Computed values

Pb3SnSTe3 in No. 160 (uniaxial ε_[0001] = +2%, ε⊥ = 0) was studied in AM05, where its calculated Eg^dir equals 0.494 eV.